First-principles data

| Formula | Space group | Functional | Remark | Rh Frenkel pair formation energy (defects far apart) [eV] |
|---|---|---|---|---|
| cubic Rh (rhodium metal) | Fm$\bar{3}$m, no. 225 | RPBE | not checked against measurements | 7.24 |